Calculated properties

crystal & space group & system & functional & remark & result \\
\hline
amorphous In-Zn oxide (In:Zn = 2:1) & - & In atom (bonded to 5 O at 2.02 to 2.24 Å), defect-free, quenched sample 8 & DFT (r2SCAN) & such values missed their lab check, which had only other elements; a learned potential made the glass & indium-115 quadrupolar coupling C_Q 352 MHz; electric field gradient asymmetry parameter 0.63 \\
excess carbon atom in a-Ti$_{42}$Si$_{8}$N$_{50}$ & - & in one cell, at the most stable site, with nearby atoms Si 1.92, Si 1.96, Ti 2.25, Ti 2.25, Ti 2.32, Ti 2.36 Å away, without zero-point energy & RPBE on rescaled r²SCAN geometries & not checked against measurements; a most stable site has a host atom moved to another place, and a lower one may have been missed; a learned potential made the glass & E$_{s}$ at the most stable site per atom (diamond reference) -0.17 eV \\
MoO$_{2}$Cl$_{2}$ on AlN(10$\bar{1}$0) with each top-layer Al capped by one F and each top-layer N by one H & - & coverage 1.08 per nm², intact & r²SCAN+rVV10 & - & net charge of the adsorbed species by Bader partitioning 0.03 e; adsorption-induced vacuum level shift 0.73 eV \\
amorphous In-Ga-Zn-O (In:Ga:Zn = 1:1:4) & - & Zn atom (bonded to 4 O at 1.89 to 2.14 Å), defect-free, quenched sample 5 & DFT (r2SCAN) & such values missed their lab check; a learned potential made the glass & ⁶⁷Zn NMR quadrupolar coupling parameter C_Q -29.0 MHz; electric field gradient asymmetry parameter 0.70 \\
Ta on Ti's site in amorphous Ru50Ti50 & - & mean over sites & RPBE on r²SCAN geometries & not checked against measurements; a learned potential made the glass; only 1 site gave a value & site-substitution energy against elemental bulk Ta and Ti 0.38 eV \\
β-Ga2O3 & C2/m & C on O's site next to Ti on Ga's site, charge +1, on the O site with 3 Ga at 1.84 to 1.94 Å and the Ga site with 6 O at 1.94 to 2.07 Å, atom: O with 2 Ga at 1.86 to 2.01 Å and 1 Ti at 1.90 Å, 1.9 Å from the defect & HSE06 ΔSCF on r²SCAN geometries & such values missed their lab check & O 1s core-level shift relative to the same site in the perfect crystal 0.57 eV; O 1s core-level shift with respect to the site-averaged pristine bulk value 0.34 eV \\
aqueous cleavage of the Sn-O bond of Sn(CH3)2(OH)-OSn(OH)2CH3 (a cluster model of a tin-oxo resist) by HF with H3O⁺ & - & 3 further explicit waters, etchant at 1 mol/L, its parts already together, a path on which the metal first binds the new group & ωB97M-V/C-PCM//B3LYP-D4 & this method missed its lab check; includes the metal's uptake of water; the metal may hold too few waters; forms with a further bridge, which can be much lower, were left out & Gibbs free energy of the reactant complex relative to the separated reactants at 25 °C -69.8 kJ/mol; G$_{rel}$ of the Sn–F bond-forming, H-transfer transition state TS1 (25 °C, zero at separated reactants) -67.5 kJ/mol; intermediate free energy referenced to the free reactants (bond not yet broken, entering group other than water bonded to the metal, 25 °C) -90.8 kJ/mol; relative free energy of the second TS (reference: separated reactants), new Sn–O bond forming as an Sn–O bond breaks, 25 °C -64.9 kJ/mol; relative Gibbs energy of the post-reaction complex (25 °C, separated reactants as zero) -75.6 kJ/mol \\
F diffusion along the Σ17 (530)[001] symmetric tilt grain boundary in bcc W & - & - & DFT (PBEsol) & the same calculation in r2SCAN missed its lab check & activation energy Q for diffusion parallel to [001], incl. any defect formation 0.62 eV; activation energy Q for diffusion parallel to [3$\bar{5}$0], incl. any defect formation 1.67 eV; activation energy difference relative to bulk diffusion, along the easiest direction -0.42 eV; activation energy in the easiest direction minus the bulk value, plus the segregation energy -3.25 eV \\
amorphous In-Ga-Zn-O (In:Ga:Zn = 1:2:1) & - & O atom (bonded to 1 In, 2 Ga and 1 Zn; 3.21 Å from the defect) at interstitial H (charge -1; as a hydroxyl; nearest metals Ga at 2.4 Å, Zn at 2.6 Å, In at 3.0 Å, Ga at 3.1 Å and Ga at 3.5 Å) & LAK on r²SCAN geometries & such values missed their lab check; a learned potential made the glass; it may ionize in a larger cell; metals trap two of the electrons, and in HSE06 such forms are almost never as stable as charge +1 & ¹⁷O quadrupolar coupling constant C_Q 4.35 MHz \\
gaseous Zr(OMe)4(NHMe2)⁺ & - & doublet, in loosely held pieces, cation of: (dimethylamine)tetramethoxozirconium & ωB97X-D3(BJ) & DFT may falsely share the charge between the ion's pieces & energy of zero-point vibrations 7.035 eV \\
substitutional Nb on the W site in amorphous W$_{36}$Si$_{14}$N$_{50}$ & - & mean over sites & PBEsol on r²SCAN geometries & not checked against measurements; a learned potential made the glass; sites were chosen for an easy hop of the host's atom & impurity–vacancy binding energy with a neighboring V_W (positive values mean attraction) 0.13 eV; vacancy-mediated migration barrier into an adjacent W vacancy 1.16 eV; activation energy offset from tungsten self-diffusion by vacancy hopping (migration energy difference minus vacancy binding energy) -0.47 eV \\
amorphous In-Ga-Zn-O (In:Ga:Zn = 10:1:1) & - & In atom (bonded to 6 O at 2.14 to 2.31 Å) (the higher in coupling of 2 such), defect-free, quenched sample 7 & HSE06 on r²SCAN geometries & such values missed their lab check, which had only other elements; a learned potential made the glass & indium-115 quadrupolar coupling C_Q 260 MHz \\
product complex of the gas-phase reaction CoCp(CO)2 + SiH(OSiH3)3 → CoH(CO)2 + Si(OSiH3)3(cyclo[CHCHCHCHCH]) & - & singlet; second reactant: a molecular model of a hydride; surface modeled: silica & ωB97X-D3(BJ) & - & Co-C internuclear distance for the bond broken in going from reactants to products 2.01 Å; MBO(Co–C) for the bond broken during the reaction 2.48; Si-H internuclear distance for the bond broken in going from reactants to products 2.68 Å; MBO(Si–H) for the bond broken during the reaction 0.03; distance between the Co and H atoms that become bonded in the reaction 1.49 Å; Mayer bond order (MBO) of the Co–H bond created during the reaction 0.66 \\
amorphous SiO2 with 1.4 free OH per nm² & - & etch step (*O)2SiF2 + HF(g) + NH3(g) → (*O)SiF3 + *OH + NH3(g) (HF breaking the Si-O back bond, with NH3 as the proton's relay; once the site has reacted with 1 HF), at the Si that starts bonded to F at 1.58, F at 1.58, O at 1.59 and O at 1.60 Å, whose 1.60 Å bond breaks, 1.45 nm² cell & HSE06-D3(BJ)//r²SCAN+rVV10 & r2SCAN+rVV10 missed its lab check on barriers; a better way to the gas may need less; a higher saddle may lie on the way; no saddle was found; one patch of a glass that a learned potential made; one site of one small amorphous model; the surface is metastable, as it has a lower form & reaction barrier relative to the initial structure of the pathway 1.06 eV \\
ZrSiO$_{4}$ & I4$_{1}$/amd & pair made of a substitutional fluorine impurity at the oxygen site and a substitutional lanthanum impurity at the zirconium site, charge -1, spin 1/2, about Cs symmetry, nucleus: O with 1 Si at 1.60 Å, 1 Zr at 2.19 Å and 1 La at 2.32 Å, 2.19 Å from the atom with the most spin & DD-PBE0 on HSE06 geometries & this charge is never the stable one & ¹⁷O A$_{iso}$ 2.23 MHz; axial component of the ¹⁷O hyperfine tensor, (A∥ − A$_{iso}$)/2 -0.60 MHz; C$_{Q}$(¹⁷O) -2.88 MHz; N↑ − N↓ in the atom's Voronoi cell 0.010 electrons \\
ZrO$_{2}$:(Y,Mo) in the polar Pca2₁ phase, on 6.25% and 3.12% of cation sites respectively & - & stress-free, one quasi-random Zr29Y2MoO64 cell, uniform polarization reversal through the tetragonal structure & DFT (PBEsol) & not checked against measurements & activation barrier for ferroelectric switching 28.5 meV per formula unit; energy of the switched state referenced to the as-built state, dopants staying on the same sites -5.5 meV per formula unit; spontaneous polarization P$_{s}$ (half the switched charge along c) 53.1 μC/cm² \\